Computed values

Pb₂Sn₂Te₃Se (No. 8) was studied in SOGGA11, where its electron band mass equals 0.19 m₀.
The (001) surface of ZrNi4P2 (P42/mnm) (7.1 Å film) was studied in DFT-PBEsol, where its surface formation energy equals 2.28 J/m².
Within PET-OMat-S (machine-learned potential), ErPd₂Si₂ (No. 139) is found to have a ΔE_f of -0.93 eV atom⁻¹.
Within DFT-r2SCAN, a Ga atom occupying a Zn lattice site (4-fold site) in Ba₂Zn₃In₂ (No. 12) (1-in-12 replacement) is found to have an a-axis lattice constant of 12.98 Å, a lattice constant b of 4.603 Å, a lattice constant c of 7.189 Å, a mean dopant–neighbour distance over the 4 closest atoms of 2.674 Å and a ΔV/V (per-atom volumes) of 0.154 %.
Within DFT-r2SCAN, Nb substituting for Zr in Zr6C2N (P-31m) (1 in 18) (remark: doubtful: the cells may differ in a second way, such as a distortion that only some of them made, so their differences needn't come from the stated change) is found to have an a-axis lattice constant of 5.728 Å.
A (110)-oriented surface of Hf₄NbC₂N₃ (No. 107) (film thickness 6.8 Å) was studied in DFT-HSE06, where its average DOS within approximately ±0.2 eV of the Fermi level equals 0.219 states/eV per atom.
Within r²SCAN+rVV10, RhCo2Pt (I-4m2) is found to have an average DOS within approximately ±0.2 eV of the Fermi level of 0.776 states/eV per atom, a Fermi-surface average of v_F of 3.386 10⁵ m/s, a spin polarization P close to the Fermi level of -56.23 % and a max. atomic spin moment m_s of 2.122 Bohr magnetons.
A (100) film of RuRh₃ (thickness ~8 Å, Os replacing the outermost Ru atoms) was studied in DFT-PBEsol, where its mean distance to the closest neighbouring atom equals 2.574 Å, its thickness between the outermost atoms equals 5.659 Å and its first-neighbor distance from a substitutional site to the film's host atoms equals 2.558 Å.
Within vdW-DF-cx, OsO₂Cl₂ (No. 69) (remark: doubtful: the average over energy may be far from the value at the Fermi level itself, and can even change the other way) is found to have an average DOS within approximately ±0.4 eV of the Fermi level of 0.652 states/eV per atom.
Within DFT-PBEsol, a (110)-oriented surface of Fe₂Ir (No. 12) (film thickness 10.5 Å) is found to have a calculated bandgap of 0.00 eV.
Within DFT-r2SCAN, a (11-20)-oriented surface of TiSiC₂ (No. 160) (film thickness 6.3 Å) (remark: doubtful: the cells may differ in a second way, such as a distortion that only some of them made, so their differences needn't come from the stated change) is found to have an electron affinity χ of 3.71 eV.
KAlC2O6 (R-3) was studied in HSE03, where its calculated maximum gap around the Fermi energy equals 6.516 eV and its calculated energy gap between occupied and unoccupied states equals 6.516 eV.
A (100)-oriented surface of Hf₂Zn₂Ga (No. 127) (film thickness 12.8 Å) was studied in OFR2, where its average DOS within approximately ±0.2 eV of the Fermi level equals 0.630 states/eV per atom.
The (010) surface of Sr2SbSnP (P21/m) (17.6 Å film) was studied in DFT-HSE06, where its calculated bandgap equals 0.75 eV.
Within vdW-DF, a (001)-oriented surface of YNiZn₃ (No. 11) (film thickness 13.0 Å) is found to have an average DOS within approximately ±0.2 eV of the Fermi level of 0.657 states/eV per atom.
A Pb atom occupying a Na lattice site (site 2 of 2) in Na₃LiI₄ (No. 65) (1-in-12 replacement) was studied in r²SCAN+rVV10, where its calculated maximum gap around the Fermi energy equals 2.973 eV and its calculated energy gap between occupied and unoccupied states equals 0.871 eV.